DFT results

| Compound | System | Theory | Shortest Ti-Ni distance [Å] | Shortest Ti-Al distance [Å] | Bader charge of the Ti solute [e] | Expansion normal to the boundary, relative to the clean one [Å] |
|---|---|---|---|---|---|---|
| Ti substituting for Al at the Σ3 (111)[1-10] symmetric tilt grain boundary in CsCl-type NiAl | areal solute density 3.52 atoms/nm² | r²SCAN | 2.40 | 2.92 | 1.39 | 0.02 |